First-principles data

At the WC level, Pt2GeSi (space group Pmc21) shows a density of states N(E) averaged over approximately EF ± 0.2 eV of 0.231 states/eV per atom.
According to HSE06, the trigonal AlAsGaSb (11-20) surface (space group P3m1) (thickness t = 4.2 Å) has a theoretical minimum direct energy gap of 2.295 eV.
At the LAK level, the orthorhombic GeO8Si3 (010) surface (space group Immm) (thickness t = 9.0 Å) shows an E_vac − E_CBM of 4.2 eV.
At the r2SCAN+rVV10 level, rhombohedral CdCuHf2O6 (space group R3) (remark: doubtful: it includes the strain energy of another functional's geometry) shows a formation energy per atom of -2.7 eV/atom.
At the r2SCAN+D3(BJ) level, trigonal Ga8S3SeTe4 (space group P3m1) shows a theoretical band gap of 0.3 eV.
According to GLLB-SC, a two-dimensional crystal of orthorhombic MgO2Sn (space group Aem2) (1L nanosheet) has a theoretical band gap of 3.6 eV.
According to LDA, the (11-20) surface of K4BePAs (space group R3m) (8.5 Å film) has an E_vac − E_CBM of 2.3 eV.
In the lab, PtTe2 (CdI2 type, P-3m1) shows a density of 9.8 g/cm³ (single crystal, slightly Pt-deficient, trace S, hydrostatic weighing). At the PBE level, PtTe2 (space group C2/m) shows a unit cell dimension a of 7.075 angstrom, a unit-cell edge length b of 4.089 angstrom, a lattice parameter c of 5.363 angstrom, a ρ of 9.638 g/cm^3, a mean nearest-neighbour (NN) spacing of 2.724 angstrom and a mean interatomic distance between platinum and its 6 nearest neighbouring atoms of 2.725 angstrom.
According to LDA, the (010) surface of AuCuIn8 (space group C222) (17.9 Å film) (remark: doubtful: it includes the strain energy of another functional's geometry) has a γ_surf of 0.6 J/m^2.
At the HSE06 level, the rhombohedral B2NP (11-20) surface (space group R3m) (thickness t = 7.2 Å) shows an ionisation energy of 5.5 eV.
According to r²SCAN, substitutional phosphorus on the sulfur site (site 1 of 3) in monoclinic dicopper tin trisulfide (5.56% P doping) has a unit cell dimension a of 6.651 angstrom, a unit-cell edge length b of 11.49 angstrom, a lattice parameter c of 6.657 angstrom, an average distance from the dopant site to its 4 nearest neighbors of 2.356 angstrom and a ΔV_atom/V_atom of -0.178 %.
At the PW91 level, IrPt (space group P4/mmm) shows an average volume per atom of 15 Å³/atom.